DFT results

We ran r2SCAN on a Ga atom (bonded to 4 O; 3.88 Å from the defect) at an O vacancy (charge 0; the missing O was bonded to 1 In and 2 Zn; nearest metals In at 1.7 Å, Zn at 1.7 Å, Zn at 2.9 Å, Ga at 3.1 Å and Ga at 3.3 Å) in InGaZnO4 in a low-density amorphous state at 5.24 g/cm³ (remark: such values missed their lab check; a learned potential made the glass) and found that its C_Q (e²qQ/h) of ⁷¹Ga is 27.6 MHz and its EFG asymmetry parameter η is 0.21.